Simulation summary

At the PBEsol level, the Σ41 (540)[001] symmetric tilt grain boundary in bcc Mo (remark: not checked against measurements) shows a work of separation of 5.17 J m⁻².